amorphous InGaZnO4 of low density (4.75 g/cm³), Ga atom (neighbours O at 1.82, 1.83 and 1.90 Å; nearest metal In at 2.99 Å; 1.85 Å from the defect) at an O vacancy (charge +1; the missing O was bonded to 1 In and 1 Ga; nearest metals Ga at 1.9 Å, In at 1.9 Å, In at 3.2 Å, Zn at 3.5 Å and Zn at 3.9 Å); r²SCAN (remark: a learned potential made the glass; this form is never the stable one in HSE06); s-channel spin population in the atom's projector augmented-wave sphere: 0.053 electrons; l = 1 projected spin population in the atom's PAW augmentation sphere: 0.079 electrons; d-orbital spin population in the atom's PAW sphere: 0.007 electrons
amorphous SiO₂ (4.1 OH/nm²), etch step (*O)SiF3 + HCl(g) → *OH + SiClF3(g) (HCl breaking the last Si-O back bond; once the site has reacted with 1 HF), 1.45 nm² cell, Si site starting with 1.56, 1.57 and 1.57 Å bonds to F and one 1.59 Å bond to O; RPBE//r²SCAN+rVV10 (remark: r2SCAN+rVV10 missed its lab check on barriers; one patch of a glass that a learned potential made; one site of one small amorphous model; the surface is metastable, as it has a lower form); E(TS) − E(adsorbed state): 1.40 eV; transition-state energy relative to the separated reactants: 1.41 eV; reverse barrier from the adsorbed products: 1.13 eV